Calculated properties

InAuSb2 [P-4m2] / SevenNet-l3i5 (machine-learned potential) / energy of formation -0.02 eV/atom
Sr3Ti2PbO9 [P4/mmm] / SevenNet-l3i5 (machine-learned potential) / energy of formation -2.60 eV/atom
Sn4PtS10 [P-3m1] / rev-vdW-DF2 / energy of formation -0.50 eV/atom
rock-salt NbC [Fm-3m] / DFT-LDA / energy of formation -0.64 eV/atom; vs experiment: formation enthalpy -134.9 kJ/mol, or -0.6991 eV/atom (298 K)
NbSnS4, freestanding sheet / DFT (PBEsol) / energy of formation -0.67 eV/atom
MoWAl2N4 [P3m1] / DFT (PBE) (remark: doubtful: it includes the strain energy of another functional's geometry) / energy of formation -0.67 eV/atom
Ba3Sc2O5F2 [I4/mmm] / LAK / energy of formation -3.72 eV/atom
Ga4AlNSb4 [Cm] / DFT (PBE) / energy of formation -0.03 eV/atom
Ta2WSi6 [C222] / DFT (PBE) / energy of formation -0.41 eV/atom
L11 CuNi / DFT-LDA / energy of formation 0.00 eV/atom
Ti2Ni2InP [R3m] / PET-OMat-S+D3(BJ) (machine-learned potential) / energy of formation -0.54 eV/atom
HfNbGe2 [R-3m] / PET-OMat-S (machine-learned potential) / energy of formation -0.36 eV/atom